With PBE0-D3(BJ)//ωB97X-D3(BJ), we obtain for the gas-phase reaction e + AsOCl2 → AsCl2 + O⁺ + 2e (remark: not checked against measurements) a reaction threshold energy from thermochemistry at 0 K of 17.07 eV.

Calculations on bis(ethylcyclopentadienyl)ruthenium adsorbed on a full inhibitor layer of acetic acid (bound by AcOH → C2H3O* + O* + ½ H2; 3.9 per nm²) on bare Mo(110) slab (simulation cell cross-section 1.54 nm²) with r2SCAN+rVV10 (remark: not checked against measurements) yield an E_ads of the molecule (negative = bound) of -1.03 eV.

Calculations on an F atom (bonded to C) of intact adsorbed CF on clean NiSi(010) (Pnma setting, b the shortest axis) (at a coverage of 0.89/nm²) with PBEsol ΔSCF on r2SCAN+rVV10 geometries (remark: not checked against measurements; the thin slab distorts; the surface is metastable, as it has a lower form; a bond of the surface opens) yield a F 1s binding energy shift relative to F bonded to H in gas-phase HF (work function of the adsorbate-free surface added) of -4.46 eV.

Calculations on an oxygen divacancy (V_O–V_O) in ferroelectric orthorhombic hafnium(IV) oxide (minimum-energy configuration at every charge state) with HSE06 (remark: the supercell may bias an open shell's anisotropy; its two charges lie on unlike sites or axes; not checked against measurements) yield a defect level E(+1/0) − Ev, hydrostatic strain with ΔV/V₀ = -1.5% of 3.904 eV, a defect level E(+1/0) − Ev, hydrostatic strain with ΔV/V₀ = +1.5% of 3.967 eV, a (+1/0) charge transition level above the VBM at -2% biaxial strain in the (001) plane of 3.930 eV, a (+1/0) charge transition level above the VBM at +2% biaxial strain in the (001) plane of 3.930 eV, an ε(+1/0) − E_VBM under [100] uniaxial stress at -1% strain of 3.936 eV and an ε(+1/0) − E_VBM under [100] uniaxial stress at +1% strain of 3.933 eV.

With RPBE on rev-vdW-DF2 geometries, we obtain for Zr (single atom) / free-standing pristine 1L 1H-NbS2 (remark: the same calculation in r2SCAN+rVV10 missed its lab check) an E_ads at the most favorable site, referenced to the isolated atom, positive for binding of 7.11 eV and a transition-state energy for penetration relative to the free atom of -3.73 eV.

Calculations on a 5-atom Zn cluster on bare AlN(10-10) (lowest form found, unreacted with the surface) with rev-vdW-DF2 (remark: the same calculation in r2SCAN+rVV10 missed its lab check) yield an island binding energy per atom with respect to well-separated adatoms (> 0 if bound) of 0.13 eV, a formation energy per atom relative to the bulk metal of 0.23 eV, a cohesive energy per atom of the adsorbed cluster, including its bonding to the surface, vs. free atoms (positive = bound) of 0.88 eV and an energy required to break up into separate 3- and 2-atom clusters on the surface of 0.60 eV.

Calculations on an O atom (bonded to 1 In and 2 Ga; 3.70 Å from the defect) at an O vacancy (charge +2; the missing O was bonded to 3 In; nearest metals In at 2.3 Å, In at 2.5 Å, In at 2.7 Å, In at 3.2 Å and Ga at 3.5 Å) in amorphous phase of InGaZnO4 (270 K/ps quench) with LAK on r2SCAN geometries (remark: such values missed their lab check; a learned potential made the glass) yield a ¹⁷O quadrupole coupling constant (C_Q) of 4.63 MHz.

Calculations on missing O atom near the interface of amorphous HfO2 with amorphous In3GaZn2O8 (d = 2.8 Å from interface 2 into a-In3GaZn2O8, first shell 3 In / 1 Zn) with HSE06 (remark: one site in one model) yield a net spin magnetic moment in charge state 0 of 0.00 Bohr magnetons and a minimum In–In distance across the vacancy (q = 0) of 2.90 angstrom.

With ωB97X-D3(BJ), we obtain for gaseous MoO2S⁺ (doublet, cation of: dioxosulfidomolybdenum) a centre-to-ligand Mo–O distance of 1.645 angstrom, an interatomic distance d(Mo-S) of 2.238 angstrom, an O–Mo–O angle of 108 degrees and an angle O-Mo-S of 106 degrees.

With ωB97M-V/C-PCM//B3LYP-D4 with no outer waters and a literature proton hydration energy, we obtain for the aqueous half-reaction [Co(C2H3N3)(H2O)5]³⁺ + e⁻ ⇌ [Co(C2H3N3)(H2O)5]²⁺ (ligand, in any protonation state: 1,2,4-triazole) (remark: the same calculation in ωB97M-V/SMD missed its lab check) a standard reduction potential vs. SHE of 3.02 V.

Calculations on the reaction Ru(tmm)(CO)3 → C7H5O3Ru* + H* (by C-H scission; Ru(tmm)(CO)3 = tricarbonyl(trimethylenemethane)ruthenium) at a full inhibitor layer of acetylacetone (enol) (bound by Hacac → C5H7O2* + ½ H2; 2.7 per nm²) on bare W(110) slab (simulation cell cross-section 1.48 nm²) with r2SCAN+rVV10 (remark: not checked against measurements) yield a ΔEr for forming the adsorbed products from the non-interacting reactants of 1.24 eV.

With DD-PBE0, we obtain for N-doped amorphous Ga-Zn-O (one N_O, Ga:Zn = 5:1) (on a threefold-coordinated O site with Ga neighbors at 1.83, 1.84 and 1.92 Å in the pristine host) (remark: a learned potential made the glass; not checked against measurements, and a related check on crystals missed; one site in one model) a (+/−) defect level below the bottom of the conduction band of 2.59 eV and a (+/−) defect level above the top of the valence band of 2.09 eV.

With r2SCAN+SOC, we obtain for L12 ScGa3 (Pm-3m) (remark: not checked against measurements) a ballistic conductance per unit area across the (001) plane of 0.814 ×10¹⁵ S/m², a ballistic conductance per unit area across the (110) plane of 0.811 ×10¹⁵ S/m², a ballistic conductance per unit area across the (111) plane of 0.793 ×10¹⁵ S/m² and a ballistic conductance per area, mean over all planes of 0.810 ×10¹⁵ S/m².

With optB88-vdW//rev-vdW-DF2, we obtain for the reaction Ni(Me-amd)* → Ni(CH3NC(CH3)NCH2)* + H* on Al/Ni-terminated NiAl(110) (Me-amd: N,N'-dimethylacetamidinate) (remark: the same calculation in rev-vdW-DF2 missed its lab check) an activation energy (Ea) relative to the adsorbed reactant state of 1.24 eV.

Calculations on the gas-phase reaction Si(CH3)3(OH) → Si(CH3)2(OH) + CH3 with PBE0-D3(BJ) (remark: not checked against measurements) yield a molar reaction enthalpy at 298 K of 376.0 kJ mol⁻¹ and a reaction entropy at 298 K and 1 bar of 167 J/(mol K).

Calculations on P at the Σ3 (112)[1-10] symmetric tilt grain boundary in fcc Cu (1.6 solute atoms per nm²) with r2SCAN (remark: this method missed its lab check) yield a min. E_seg, E(most stable segregation site) − E(most stable site in bulk Cu) of -0.35 eV.

With RPBE//rev-vdW-DF2, we obtain for atomic H adsorbed on Ru(0001) precovered with 1.9 (Cp) per nm² (1.59 nm² cell) (remark: the same calculation in rev-vdW-DF2 missed its lab check on clean surfaces) a ΔEf (vs. H2(g)) of -0.43 eV.

Calculations on thermal ALD of TaN on N-terminated ε-TaN(10-11) from TaCl5, then NH3 (doses: 10 Pa for 2 s then 100 Pa for 10 s, with 5 s purges) with a mean-field microkinetic model on optB88-vdW//rev-vdW-DF2 (worse than guessing on published processes) (remark: this model missed its lab check; the model lacks some of a nitride's states, so a lack of growth may be false; no growth of TaN; that may be false, as this functional puts deposition too far uphill) yield a net growth per cycle (GPC) of N at 200 °C of 0.00 atoms/nm², a net growth per cycle (GPC) of Ta at 200 °C of 0.00 atoms/nm², a net growth per cycle (GPC) of N at 300 °C of 0.14 atoms/nm² and a net growth per cycle (GPC) of Ta at 300 °C of 0.084 atoms/nm².

With r2SCAN, we obtain for SiGe (space group F-43m) doped with 2.2×10²⁰ cm⁻³ B occupying 0.926% of the Ge sublattice (non-SOC calculation, ordered alloy host at its undoped r2SCAN lattice constants, periodic neutral impurity array) (remark: not checked against measurements) an impurity scattering potential for holes (rms matrix element times cell volume) at q = 0.38 Å⁻¹ and 0.14 eV from the valence band edge of 45 eV Å³.

With LAK on r2SCAN geometries, we obtain for an O atom (bonded to 1 In, 1 Ga and 1 Zn; 3.91 Å from the defect) at an O vacancy holding two H (charge 0; as two H on metals; the missing O was bonded to 1 In, 1 Ga and 2 Zn; nearest metals Zn at 1.7 Å, Ga at 1.9 Å, Zn at 2.3 Å, In at 2.4 Å and Zn at 3.5 Å) in amorphous In-Ga-Zn oxide (In:Ga:Zn = 1:3:2) (remark: such values missed their lab check; a learned potential made the glass) a ¹⁷O quadrupole coupling constant (C_Q) of 4.85 MHz.

Calculations on extra H atom at an interstitial site near the amorphous Al2O3/amorphous SiO2 interface (host a-SiO2, depth from interface 2: 3.5 Å, bonded neighbors: 1 O at q = +1, 2 Al at q = -1) with r2SCAN (remark: one site in one model; not converged with the cell's size; its depth differs with its charge; the same calculation in HSE06 missed its lab check) yield a defect level (+1/-1) above EV of a-Al2O3 of 2.81 eV.

With vdW-DF2, we obtain for H adatom on a bare Ni(111) slab (surface coverage 1.20 /nm²) a shortest H-Ni bond length between adsorbate and surface of 1.73 angstrom.

With transition-state theory with Eckart tunneling on PW6B95-D3(BJ)//ωB97X-D3(BJ), we obtain for gas-phase CH3CH2I activation by Rh(CH2CHCH2)(CO)2 through oxidative addition to yield Rh(CH2CHCH2)(C2H5)I(CO)2 (remark: the same calculation in ωB97M-V missed its lab check on rates; may be far slower at low pressure; backside and radical paths weren't searched) a base-10 logarithm of the limiting high-pressure rate constant k∞ in cm³ molecule⁻¹ s⁻¹ at 100 °C of -34.6, a base-10 logarithm of the limiting high-pressure rate constant k∞ in cm³ molecule⁻¹ s⁻¹ at 200 °C of -30.5, a base-10 logarithm of the limiting high-pressure rate constant k∞ in cm³ molecule⁻¹ s⁻¹ at 300 °C of -27.8 and a base-10 logarithm of the limiting high-pressure rate constant k∞ in cm³ molecule⁻¹ s⁻¹ at 400 °C of -25.9.

With rev-vdW-DF2, we obtain for SiCl4 on Si-terminated CoSi2(111) a maximum Cl-Si bond length within the adsorbate of 2.04 angstrom.

With transition-state theory with Eckart tunneling on ωB97M-V//ωB97X-D3(BJ), we obtain for the gas-phase silylation Ir(acac)(CO)2 + SiH2Cl2 → Ir(SiHCl2)(CO)2 + Hacac (Hacac: acetylacetone (enol), acac: acetylacetonate) (remark: not checked against measurements) a log10 of the reaction efficiency k/k_coll at 100 °C in the high-pressure limit of -16.9, a log10 of the reaction efficiency k/k_coll at 200 °C in the high-pressure limit of -14.4, a log10 of the reaction efficiency k/k_coll at 300 °C in the high-pressure limit of -12.7 and a log10 of the reaction efficiency k/k_coll at 400 °C in the high-pressure limit of -11.5.

Calculations on the O-site N dopant in amorphous InGaZnO (In/Ga/Zn = 1/2/1) (O site originally coordinated by Zn (1.99 Å), two In (2.16 and 2.23 Å) and Ga (2.18 Å)) with r2SCAN (remark: a learned potential made the glass; not checked against measurements, and a related check on crystals missed; a single hole may be bound too weakly; one site in one model) yield a (0/−) defect level below the bottom of the conduction band of 0.26 eV and a (0/−) defect level above the top of the valence band of 1.31 eV.

Calculations on HfO2:Cd (Pca2₁, 6.25% cation-site substitution, 3.12% of O sites vacant for charge balance) (stress-free, Hf30Cd2O62 SQS supercell, one configuration) with r2SCAN+rVV10 yield a Cd effective coordination number of 5.5, an average bond length of Cd of 2.274 angstrom, a Hf effective coordination number of 6.6, an average bond length of Hf of 2.125 angstrom, an O effective coordination number of 3.4 and an average bond length of O of 2.128 angstrom.

Calculations on an F atom (bonded to W) of intact adsorbed WF6 on hydroxylated α-Al2O3(0001), with 15.3 bridging OH per nm² (coverage 0.73 per nm²) with PBEsol ΔSCF on r2SCAN+rVV10 geometries (remark: not checked against measurements; a bond of the surface opens; less sure, as electrons probably drifted into a level that the hole pulls down) yield a F 1s XPS chemical shift referenced to the F atom bonded to W in the free WF6 molecule of -3.45 eV.

Calculations on the step running along the [1-10] direction on the (110) facet of tungsten silicide (C11b structure, unreconstructed, one layer high, from the vicinal (2 2 -1) surface with terraces 15.6 Å wide, second lowest-energy edge termination in PBEsol at midway chemical potentials, whose least coordinated atom is Si with 5 neighbours, stoichiometric, mean over the W atoms with 8 neighbours within 3.13 Å) with PBEsol yield an outward relaxation perpendicular to the vicinal surface relative to the bulk-terminated position of -0.13 angstrom, a mean bond-length relaxation (d − d_bulk)/d_bulk of -1.4 % and a centre of the occupied d band (εd − EF) of -2.39 eV.

With HISS, we obtain for manganese on the lanthanum site in hexagonal lanthanum sesquioxide (P-3m1) (total spin moment of 2 μB in the +4 charge state and 1 μB in the +3 charge state) (remark: the spin is unsure; may be a broken-symmetry spin state; the host itself traps this carrier about as well; this method missed its lab check) a (4+/3+) defect level above the top of the valence band of 0.94 eV and a (4+/3+) defect level below the bottom of the conduction band of 4.95 eV.

Calculations on gaseous Ti2(OiPr)4Cl4 (from the crystal with space group P21/c, 2 formula units per primitive cell) with rev-vdW-DF2 yield an electric dipole moment of 0.00 D, a harmonic wavenumber of the lowest-frequency vibrational mode of 11 1/cm, a mean distance between bonded titanium and chlorine atoms of 2.256 angstrom, a mean distance between bonded titanium and oxygen atoms of 1.941 angstrom and a mean bridged Ti-Ti distance of 3.250 Å.

With HSE06, we obtain for tungsten on the gallium site in zinc-blende gallium monophosphide (F-43m) (total spin moment of 2 μB in the +1 charge state and 1 μB in the 0 charge state) (remark: such values missed their lab check) a 0 K emission peak width (FWHM) for capture of a CBM electron by the +1 charge state of 0.12 eV and a PL band width W(0 K) for hole capture by the 0 state of 0.12 eV.